Computed values

crystal & symmetry & case & method & remark & result \\
\hline
the aqueous cleavage of the Si-N bond of SiH(NH2)2-NHSiH3 (a cluster model of hydrogen-rich nitride or polysilazane) by water (helped by H3PO4) & - & 3 further explicit waters, etchant at 1 mol/L, associative path & PBE0-D3(BJ)/SMD//B3LYP-D4 & this method missed its lab check; in ωB97M-V/SMD it lies below a neighboring minimum, so is no barrier from that side & ΔG$_{TS4}$ relative to the sum of the isolated reactants (H transfer, T = 25 °C) -49.3 kJ mol⁻¹; Gibbs energy of the sixth transition state relative to the separated reactants (H transfer, 25 °C) -35.0 kJ/mol; Gibbs energy of the seventh transition state relative to the separated reactants (H transfer, 25 °C) -27.4 kJ/mol \\
CCCC* dissociation into CCC* and C* on the Si-terminated CoSi$_{2}$(111) surface & - & - & optB88-vdW//rev-vdW-DF2 & not checked against measurements; the surface itself rearranges & surface reaction energy ΔE, each adsorbate in its own cell 1.35 eV \\
amorphous SiO$_{2}$ with a surface Si-CH$_{3}$ density of 4.1 nm⁻² & - & etch step (*O)3Si(CH3) + HF(g) → (*O)2SiF(CH3) + *OH (HF breaking the Si-O back bond), at the Si that starts bonded to O at 1.61, O at 1.64, O at 1.66 and C at 1.84 Å, whose 1.66 Å bond breaks, 1.45 nm² cell & r2SCAN+rVV10 & this method missed its lab check on barriers; may include the release of crowding strain; one patch of a glass that a learned potential made; one site of one small amorphous model & ΔE‡ relative to the adsorbed reactants 1.21 eV; E$_{TS}$ (relative to separated reactants) 0.77 eV; reverse barrier 2.45 eV \\
diamond cubic elemental silicon & Fd-3m & Cu$_\text{i}$ defect, charge +1 & DFT-HSE06 & - & interatomic separation r(Cu-Si) for the 4 Si atoms closest to Cu 2.43 Å; spring constant along the Cu–Si axis for each of the 4 nearest Si atoms 3.1 eV/Å²; copper–silicon separation for the 5th to 10th closest neighbouring silicon atoms 2.74 Å; bond-stretching force constant k between Cu and its 5th through 10th closest Si atoms 0.8 eV/Å² \\
OH-covered Cu$_{2}$O(100) (5.6 bridging OH per nm²), a model for native Cu oxide & - & reaction HfCl4 → HfCl3* + Cl* at a full inhibitor layer of ethanol (bound by EtOH + OH* → C2H5O* + H2O; 5.6 per nm²), less one molecule per cell,, 1.43 nm² cell, gas at 10 Pa & transition-state theory on optB88-vdW//r2SCAN+rVV10 & not checked against measurements; a higher saddle may lie on the way; with estimated vibrations & Arrhenius parameter E$_{a}$ for the rate constant from the adsorbed state at 250 °C 0.29 eV; log10 of the forward rate constant from the adsorbed state (s⁻¹) at 250 °C 10.1; log10 of the forward rate per site in s⁻¹ at 250 °C, ignoring the reverse reaction 4.1 \\
bare RuO2(110) & - & aniline adsorbed, 1.18 nm² cell & transition-state theory on rev-vdW-DF2//r2SCAN+rVV10 & this method missed its lab check on desorption; its electronic state is in doubt; r2SCAN+rVV10's magnetism here may be an artefact & Arrhenius activation energy for molecular desorption (250 °C) 2.18 eV; log10[k$_{des}$,mol (s⁻¹)] at 150 °C -7.4; log10[k$_{des}$,mol (s⁻¹)] at 250 °C -2.4; log10[k$_{des}$,mol (s⁻¹)] at 350 °C 1.0; log10[k$_{des}$,mol (s⁻¹)] at 450 °C 3.4 \\
the reaction cyclo[C(CH2CH2)CH(O)CHCHCHCH]* + O* → cyclo[C(CH2CH)CH(O)CHCHCHCH]* + OH* on Ru(10-11) & - & - & r2SCAN+rVV10//rev-vdW-DF2 & the same calculation in rev-vdW-DF2 missed its lab check & energy barrier measured from the isolated adsorbed reactants 1.34 eV \\
(001) SnF$_{4}$ surface & - & reaction Sn* + TMEDA(g) → Sn(TMEDA)* (TMEDA = tetramethylethylenediamine) at a top Sn atom (originally bonded to 6 F), 1.65 nm² cell & RPBE//r2SCAN+rVV10 & not checked against measurements & reaction energy ΔE for taking up the ligand -0.93 eV \\
rutile TiO2 & P42/mnm & interstitial H next to interstitial H, charge +1, spin 1/2, about C1 symmetry, nucleus: O with 3 Ti at 1.89 to 2.04 Å, 2.04 Å from the atom with the most spin & DFT-HSE06 & this charge is never the stable one & p-projected spin magnetization within the atom's PAW sphere -0.008 electrons \\
tungstenite (tungsten(IV) sulfide) & P6$_{3}$/mmc & In$_\text{W}$ defect & r2SCAN+rVV10 & - & indium Bader net charge at a total defect charge of 0 1.36 e; indium Bader net charge at a total defect charge of -2 1.39 e \\
the gas-phase dissociative ionization e⁻ + RuOF2 → RuF2 + O⁺ + 2 e⁻ & - & - & B2GP-PLYP-D3(BJ)//ωB97X-D3(BJ) & not checked against measurements & thermodynamic energy threshold E$_{thr}$ at 0 K 18.09 eV \\
amorphous 10:1:1 indium-gallium-zinc oxide & - & H atom (neighbours Zn at 1.83 Å (which has 5 O), In at 2.44 Å (5 O); nearest O at 2.24 and 2.49 Å) with the most spin in its sphere at interstitial H (charge 0; as H on metal; nearest metals Zn at 1.8 Å, In at 2.4 Å, Ga at 2.7 Å, In at 3.0 Å and Ga at 3.1 Å) & DFT-r2SCAN & a learned potential made the glass; this form is never the stable one in HSE06 & spin-up minus spin-down s-electron count in the atomic PAW sphere 0.268 electrons \\
single Cl-for-O substitution in an amorphous oxide with cation composition In:Ga:Zn = 2:2:1 & - & at an O site originally bonded to Ga at 1.82 Å, Ga at 1.86 Å, Zn at 1.95 Å, Fermi level at the conduction band minimum, against ½Cl2 and ½O2 & DFT-HSE06 & a learned potential made the glass; not checked against measurements; one site in one model; includes a lasting rearrangement of the glass & ΔE$_{f}$ (charge -1) 3.10 eV \\
LiSr2Ge3 & Pnnm & r2SCAN structure, axes c < a < b & r2SCAN with spin–orbit coupling & - & Fermi velocity averaged over the Fermi surface 5.57 ×10⁵ m/s \\
single N-for-O substitution in an amorphous oxide with cation composition In:Ga:Zn = 1:1:2 & - & at an O site originally bonded to Zn at 1.94 Å, Zn at 2.00 Å, In at 2.12 Å, Ga at 2.14 Å, Fermi level at the conduction band minimum, against ½N2 and ½O2 & HISS & a learned potential made the glass; not checked against measurements, and a related check on crystals missed; a single hole may be bound too weakly; one site in one model & ΔE$_{f}$ (charge 0) 4.89 eV \\
AsH$_{3}$ on a (2×1)-O overlayer at threefold hollows on Mo(110), θ_O = 1/2 ML & - & coverage 0.89 per nm², intact & rev-vdW-DF2 & at best metastable, as a reacted form is lower in r2SCAN+rVV10 & shortest As-Mo bond length between adsorbate and surface 2.66 Å \\